Computed values

SnSSe (R3m), neutral S vacancy (site 1 of 2), 24-atom cell by DFT (r2SCAN) => net spin moment of the cell 0.000 μB, largest spin moment on one atom 0.000 μB
CdHg3Se3Te (R3m, No. 160), neutral Te antisite on the Cd site, 32-atom supercell by hybrid DFT (HSE06) (remark: doubtful) => net spin moment of the cell 0.000 μB
magnesium orthovanadate (Mg3V2O8) (Cmce, No. 64), H incorporated on the O sublattice (site 1 of 3), 1 of 16 replaced by AM05 => net spin moment of the cell 1 μB, largest spin moment on one atom 0.789 μB
CaNbO3 (R3c, No. 161), Fe incorporated on the Ca sublattice, 1 of 6 replaced by r²SCAN+rVV10 (remark: doubtful) => net spin moment of the cell 0.752 μB
Ca2LaRuO6 (R-3), Fe substituting for Ru, 1 in 4 by DFT (r2SCAN) => net spin moment of the cell 12 μB, largest spin moment on one atom 2.692 μB, median energy of the optical transitions 5.606 eV
Ni2In3 (P-3m1, No. 164), Fe incorporated on the In sublattice (11-fold site), 1 of 18 replaced by hybrid DFT (HSE06) (remark: doubtful) => net spin moment of the cell 3.855 μB
InNiO3 (R3c, No. 161), Sn incorporated on the Ni sublattice, 1 of 8 replaced by hybrid DFT (HSE06) (remark: doubtful) => net spin moment of the cell 8 μB
wurtzite-stannite Cu2ZnGeS4 (Pmn21), Co substituting for Cu, 25% Co by DFT (r2SCAN) => net spin moment of the cell 2 μB, largest spin moment on one atom 1.808 μB
In5Ga3P6As2 (Pm), neutral P vacancy (site 5 of 6), 32-atom cell by DFT-PBEsol (remark: doubtful) => net spin moment of the cell 0.446 μB, largest spin moment on one atom 0.040 μB
La2BiO5 (C2), neutral La vacancy (site 3 of 4), 32-atom cell by DFT-PBEsol => net spin moment of the cell 1 μB, largest spin moment on one atom 0.437 μB
HfTiPtS6 (P3m1, No. 156), As incorporated on the S sublattice (site 6 of 6), 1 of 24 replaced by vdW-DF-cx (remark: doubtful: the moment doesn't fit the electron count, so bands are partly filled on this k-mesh) => net spin moment of the cell 0.683 μB, largest spin moment on one atom 0.178 μB
In2Ga6N7As (P3m1), neutral N vacancy (site 4 of 7), 48-atom cell by SCAN0 (remark: doubtful) => net spin moment of the cell 0.500 μB, largest spin moment on one atom 0.058 μB
strontium iron niobate (Sr2FeNbO6) (Fm-3m, No. 225), Zn incorporated on the Fe sublattice, 1 of 4 replaced by DFT (r2SCAN) (remark: not the ground state) => net spin moment of the cell 14.03 μB, largest spin moment on one atom 3.869 μB
LiMoS2 (P-1), N substituting for S (site 3 of 4), 1 in 24 by r²SCAN+rVV10 => net spin moment of the cell 1 μB, largest spin moment on one atom 0.811 μB
RbYTl2Cl6 (R3), neutral Cl vacancy (site 2 of 2), 30-atom cell by DFT (r2SCAN) => net spin moment of the cell 1 μB, largest spin moment on one atom 0.207 μB
NiNbO4 (I41md, No. 109), neutral vacancy on the O sublattice (next to 1 Nb and 2 Ni), 36-atom supercell by SOGGA11 => net spin moment of the cell 7.952 μB, largest spin moment on one atom 1.221 μB